## Au2RuTi [No. 123]
DFT-r2SCAN results
density of states within about 0.2 eV of the Fermi energy: 0.371 states/eV per atom
average electron speed at the Fermi level: 2.513 10⁵ m/s
polarization-averaged intraband plasma energy: 2.320 eV
ħω_p,ab: 2.085 eV
ħω_p,c: 2.730 eV
mean ρ0 × λ over crystal directions: 43.84 10⁻¹⁶ Ω m²

## W2VMoC4 [R3m]
DFT-PBEsol results
density of states within about 0.2 eV of the Fermi energy: 0.548 states/eV per atom
shear modulus (VRH average): 182.6 GPa
Young's modulus (Voigt–Reuss–Hill average): 469.1 GPa
single-crystal elastic constant C11: 601.1 GPa
single-crystal elastic constant C12: 206.6 GPa
single-crystal elastic constant C13: 279.6 GPa

## VTi2Si2Ge [No. 65]
DFT-r2SCAN results
density of states within about 0.2 eV of the Fermi energy: 0.559 states/eV per atom

## SrRuPb2O6 [R-3]
BLYP results
density of states within about 0.2 eV of the Fermi energy: 0.342 states/eV per atom
electron spin polarization in an energy window around EF: 53.53 %
highest spin moment of any atom: 1.321 μ_B

## AuIrHf4 [No. 123], +2% strain applied along the [001] axis
TPSS results
density of states within about 0.2 eV of the Fermi energy: 0.511 states/eV per atom

## PtTa5 [No. 12]
DFT-HSE06 results
remark: doubtful: the k-mesh, or the interpolation on it, may be too coarse
density of states within about 0.2 eV of the Fermi energy: 0.494 states/eV per atom

## ZnCuHf4 [No. 123]
DFT-PBEsol results
density of states within about 0.2 eV of the Fermi energy: 0.726 states/eV per atom
shear modulus (VRH average): 53.59 GPa
Young's modulus (Voigt–Reuss–Hill average): 140.4 GPa
single-crystal elastic constant C11: 191.5 GPa
single-crystal elastic constant C12: 79.90 GPa
single-crystal elastic constant C13: 103.8 GPa

## PbAl4 [No. 87]
DFT-PBEsol results
density of states within about 0.2 eV of the Fermi energy: 0.441 states/eV per atom

## MoTaAsP [No. 44], with the lattice vectors of TaNbAsP
DFT (LDA) results
density of states within about 0.2 eV of the Fermi energy: 0.402 states/eV per atom
average electron speed at the Fermi level: 4.591 10⁵ m/s

## InPSnS [No. 160]
DFT-HSE06 results
density of states within about 0.2 eV of the Fermi energy: 0.120 states/eV per atom

## ZrW2Si2 [P4/mbm]
BEEF-vdW results
density of states within about 0.2 eV of the Fermi energy: 0.645 states/eV per atom

## In4BAs5 [No. 160]
DFT-HSE06 results
density of states within about 0.2 eV of the Fermi energy: 0.030 states/eV per atom

## CrP [No. 109], with the lattice vectors of VP
HSEsol results
density of states within about 0.2 eV of the Fermi energy: 0.313 states/eV per atom
electron spin polarization in an energy window around EF: -28.80 %
highest spin moment of any atom: 1.589 μ_B

## GaCuAu4As [No. 123]
optB88-vdW results
density of states within about 0.2 eV of the Fermi energy: 0.344 states/eV per atom

## Ti6InSn2 [P-62m]
DFT-PBEsol results
density of states within about 0.2 eV of the Fermi energy: 0.819 states/eV per atom
shear modulus (VRH average): 43.04 GPa
Young's modulus (Voigt–Reuss–Hill average): 115.0 GPa
single-crystal elastic constant C11: 173.9 GPa
single-crystal elastic constant C12: 102.6 GPa
single-crystal elastic constant C13: 95.77 GPa

## TiTaWC3 [No. 174]
DFT-PBEsol results
density of states within about 0.2 eV of the Fermi energy: 0.924 states/eV per atom
shear modulus (VRH average): 138.2 GPa
Young's modulus (Voigt–Reuss–Hill average): 359.0 GPa
single-crystal elastic constant C11: 481.6 GPa
single-crystal elastic constant C12: 196.7 GPa
single-crystal elastic constant C13: 149.1 GPa

## CaZr2Ir2 [I4/mmm]
HISS results
density of states within about 0.2 eV of the Fermi energy: 0.508 states/eV per atom

## Sn2Ge5Si [No. 160]
optB88-vdW results
density of states within about 0.2 eV of the Fermi energy: 0.134 states/eV per atom

## CaMg2Ga4 [I4/mmm]
BEEF-vdW results
density of states within about 0.2 eV of the Fermi energy: 0.476 states/eV per atom

## Zn2Cu [P4/nmm], -3.6% biaxial strain in the (001) plane
MGGAC results
density of states within about 0.2 eV of the Fermi energy: 0.207 states/eV per atom

## MoAs2 [No. 12], +4.5% strain applied along the [001] axis
WC results
density of states within about 0.2 eV of the Fermi energy: 0.315 states/eV per atom

## RhTa5 [No. 12]
DFT-HSE06 results
density of states within about 0.2 eV of the Fermi energy: 0.459 states/eV per atom

## Al5NbTi2 [No. 25]
MS-B86bl results
density of states within about 0.2 eV of the Fermi energy: 0.461 states/eV per atom

## NiPdIn4 [P4/mmm]
DFT-PBEsol results
density of states within about 0.2 eV of the Fermi energy: 0.425 states/eV per atom

## NiRhSrBaO6 [No. 216]
PBEsol+SOC results
remark: doubtful: the run may have ended in a false, metastable or unconverged electronic or spin state
density of states within about 0.2 eV of the Fermi energy: 1.103 states/eV per atom
highest spin moment of any atom: 0.502 μ_B
magnitude of the largest atomic orbital magnetic moment: 0.060 μ_B

## CuAgZn2 [Fm-3m], on the lattice of PdAgZn2
DFT (LDA) results
density of states within about 0.2 eV of the Fermi energy: 0.251 states/eV per atom
average electron speed at the Fermi level: 13.79 10⁵ m/s

## ScTiCu4SiAl [No. 123]
AM05 results
density of states within about 0.2 eV of the Fermi energy: 0.352 states/eV per atom

## Hf2SiAs3 [No. 115]
DFT-PBEsol results
density of states within about 0.2 eV of the Fermi energy: 0.293 states/eV per atom
polarization-averaged intraband plasma energy: 3.838 eV
ħω_p,ab: 4.456 eV
ħω_p,c: 2.119 eV
mean ρ0 × λ over crystal directions: 21.22 10⁻¹⁶ Ω m²
in-plane ρλ product: 16.41 10⁻¹⁶ Ω m²

## Hf4C2SbTe [P-6m2]
MS2 results
density of states within about 0.2 eV of the Fermi energy: 0.330 states/eV per atom

## CoMo [No. 123]
DFT-HSE06 results
density of states within about 0.2 eV of the Fermi energy: 0.399 states/eV per atom
average electron speed at the Fermi level: 8.610 10⁵ m/s

## AgMgSb [No. 216]
DFT-r2SCAN results
density of states within about 0.2 eV of the Fermi energy: 0.122 states/eV per atom
polarization-averaged intraband plasma energy: 2.487 eV
mean ρ0 × λ over crystal directions: 52.93 10⁻¹⁶ Ω m²

## MoZrSi2 [No. 11], with the lattice vectors of ZrTiSi2
DFT (LDA) results
density of states within about 0.2 eV of the Fermi energy: 0.723 states/eV per atom